DFT results

r²SCAN with half a core hole gives a hydroxyl's O at interstitial H (charge +1) in amorphous ternary oxide containing indium and gallium in a mole ratio of 2 to 1 (remark: such values missed their lab check; a learned potential made the glass; some sites include a lasting rearrangement of the glass) a mean O K-edge threshold shift with respect to the defect-free structure at the same site, 11 sites bonded to 3 In of 2.06 eV, a mean shift of the O K-edge absorption onset for the 3 sites coordinated by 1 In and 1 Ga, relative to the same atom in the defect-free structure of 1.77 eV, a mean shift of the O K-edge absorption onset for the 7 sites coordinated by 1 In and 2 Ga, relative to the same atom in the defect-free structure of 1.74 eV, an O K-edge absorption centroid shift relative to the same atom without the defect, averaged over 33 sites of 1.33 eV, a defect-induced shift of the O K-edge XAS centroid for the same atom (lowest of 33 sites) of 0.75 eV and a shift in the center of gravity of the O K-edge absorption spectrum relative to the same atom in the defect-free structure, highest value among 33 sites of 1.95 eV.